Simulation summary

crystal; space group; system; functional; frequency below which heat is carried (50%) [cm-1]; frequency below which heat is carried (90%) [cm-1]
Dy(SeO3)Cl; Pnma, no. 62; at a temperature of 300 K; r²SCAN; 44; 145